{"formula": "Au₂Tm", "sg": "I4/mmm, no. 139", "xc": "DFT-r2SCAN", "ratio of the second-greatest to the greatest of the three principal plasma energies": 0.97, "share of sunlight that a flat surface absorbs [%]": 47, "transmittance of daylight through a film 10 nm thick [%]": 23, "plasmonic quality −ε1/ε2 at 633 nm": 0.00, "reflectance at 633 nm [%]": 55, "contrast of the reflectance between polarisations at 633 nm [points]": 2}
{"formula": "Rh3Te2", "sg": "Cmcm", "xc": "DFT-r2SCAN", "ratio of the second-greatest to the greatest of the three principal plasma energies": 0.65, "share of sunlight that a flat surface absorbs [%]": 41, "transmittance of daylight through a film 10 nm thick [%]": 23, "plasmonic quality −ε1/ε2 at 633 nm": 0.01, "reflectance at 633 nm [%]": 54, "contrast of the reflectance between polarisations at 633 nm [points]": 10}
{"formula": "AlN₃Ti₄", "sg": "P6₃/mmc, no. 194", "xc": "DFT-r2SCAN", "ratio of the second-greatest to the greatest of the three principal plasma energies": 0.96, "share of sunlight that a flat surface absorbs [%]": 39, "transmittance of daylight through a film 10 nm thick [%]": 22, "plasmonic quality −ε1/ε2 at 633 nm": 0.354, "reflectance at 633 nm [%]": 66, "contrast of the reflectance between polarisations at 633 nm [points]": 10}
{"formula": "Ir₇Pt", "sg": "Fm3̄m, no. 225", "xc": "r²SCAN+rVV10", "ratio of the second-greatest to the greatest of the three principal plasma energies": 1, "share of sunlight that a flat surface absorbs [%]": 19, "transmittance of daylight through a film 10 nm thick [%]": 10, "plasmonic quality −ε1/ε2 at 633 nm": 0.71, "reflectance at 633 nm [%]": 76, "contrast of the reflectance between polarisations at 633 nm [points]": 0}
{"formula": "CrB-type VB", "sg": "Cmcm", "xc": "DFT-r2SCAN", "ratio of the second-greatest to the greatest of the three principal plasma energies": 0.99, "share of sunlight that a flat surface absorbs [%]": 43, "transmittance of daylight through a film 10 nm thick [%]": 26, "plasmonic quality −ε1/ε2 at 633 nm": 0.00, "reflectance at 633 nm [%]": 54, "contrast of the reflectance between polarisations at 633 nm [points]": 6}
{"formula": "Bi₂La₄O", "sg": "I4/mmm, no. 139", "xc": "DFT-r2SCAN", "ratio of the second-greatest to the greatest of the three principal plasma energies": 1, "share of sunlight that a flat surface absorbs [%]": 57, "transmittance of daylight through a film 10 nm thick [%]": 43, "plasmonic quality −ε1/ε2 at 633 nm": 0.00, "reflectance at 633 nm [%]": 36, "contrast of the reflectance between polarisations at 633 nm [points]": 1}
{"formula": "Ba₃Ge₂N₂", "sg": "P2₁/m, no. 11", "xc": "DFT-r2SCAN", "ratio of the second-greatest to the greatest of the three principal plasma energies": 0.19, "share of sunlight that a flat surface absorbs [%]": 69, "transmittance of daylight through a film 10 nm thick [%]": 47, "plasmonic quality −ε1/ε2 at 633 nm": 0.00, "reflectance at 633 nm [%]": 33, "contrast of the reflectance between polarisations at 633 nm [points]": 13}
{"formula": "Mn3Al5", "sg": "I4/mmm", "xc": "DFT-r2SCAN", "ratio of the second-greatest to the greatest of the three principal plasma energies": 1, "share of sunlight that a flat surface absorbs [%]": 42, "transmittance of daylight through a film 10 nm thick [%]": 18, "plasmonic quality −ε1/ε2 at 300 nm": 0.21, "reflectance at 300 nm [%]": 53, "contrast of the reflectance between polarisations at 300 nm [points]": 5}
{"formula": "SSb₄Sc₅", "sg": "I4/mmm, no. 139", "xc": "DFT-r2SCAN", "ratio of the second-greatest to the greatest of the three principal plasma energies": 1, "share of sunlight that a flat surface absorbs [%]": 57, "transmittance of daylight through a film 10 nm thick [%]": 31, "plasmonic quality −ε1/ε2 at 633 nm": 0.00, "reflectance at 633 nm [%]": 42, "contrast of the reflectance between polarisations at 633 nm [points]": 0}
{"formula": "BrCo₂La₂", "sg": "P6̄m2, no. 187", "xc": "DFT-r2SCAN", "ratio of the second-greatest to the greatest of the three principal plasma energies": 1, "share of sunlight that a flat surface absorbs [%]": 54, "transmittance of daylight through a film 200 nm thick [%]": 0.00, "plasmonic quality −ε1/ε2 at 555 nm": 0.00, "reflectance at 555 nm [%]": 48, "contrast of the reflectance between polarisations at 555 nm [points]": 21}
{"formula": "corundum-type dititanium trioxide", "case": "wavelength: 1000, thickness: 10", "xc": "DFT-r2SCAN", "remark": "only rough, in a semimetal", "ratio of the second-greatest to the greatest of the three principal plasma energies": 1}
{"formula": "C₃Ta₂Zr", "sg": "Immm, no. 71", "xc": "DFT-r2SCAN", "ratio of the second-greatest to the greatest of the three principal plasma energies": 0.97, "share of sunlight that a flat surface absorbs [%]": 40, "transmittance of daylight through a film 10 nm thick [%]": 58, "plasmonic quality −ε1/ε2 at 633 nm": 0.59, "reflectance at 633 nm [%]": 51, "contrast of the reflectance between polarisations at 633 nm [points]": 5}
{"formula": "Li₂Mg₁₅Sr₂", "sg": "R3̄m, no. 166", "xc": "DFT-r2SCAN", "ratio of the second-greatest to the greatest of the three principal plasma energies": 0.75, "share of sunlight that a flat surface absorbs [%]": 21, "transmittance of daylight through a film 200 nm thick [%]": 0.00, "plasmonic quality −ε1/ε2 at 555 nm": 1.61, "reflectance at 555 nm [%]": 79, "contrast of the reflectance between polarisations at 555 nm [points]": 8}
{"formula": "AlGa₂Y₆", "sg": "Immm, no. 71", "xc": "DFT-r2SCAN", "ratio of the second-greatest to the greatest of the three principal plasma energies": 0.77, "share of sunlight that a flat surface absorbs [%]": 45, "transmittance of daylight through a film 200 nm thick [%]": 0.00, "plasmonic quality −ε1/ε2 at 555 nm": 0.14, "reflectance at 555 nm [%]": 51, "contrast of the reflectance between polarisations at 555 nm [points]": 5}
{"formula": "C₃GeV₆", "sg": "P2₁/m, no. 11", "xc": "DFT-r2SCAN", "ratio of the second-greatest to the greatest of the three principal plasma energies": 0.86, "share of sunlight that a flat surface absorbs [%]": 42, "transmittance of daylight through a film 10 nm thick [%]": 22, "plasmonic quality −ε1/ε2 at 633 nm": 0.03, "reflectance at 633 nm [%]": 57, "contrast of the reflectance between polarisations at 633 nm [points]": 2}
{"formula": "In₂SY₂", "sg": "R3̄m, no. 166", "xc": "DFT-r2SCAN", "ratio of the second-greatest to the greatest of the three principal plasma energies": 1, "share of sunlight that a flat surface absorbs [%]": 40, "transmittance of daylight through a film 10 nm thick [%]": 36, "plasmonic quality −ε1/ε2 at 633 nm": 0.42, "reflectance at 633 nm [%]": 59, "contrast of the reflectance between polarisations at 633 nm [points]": 8}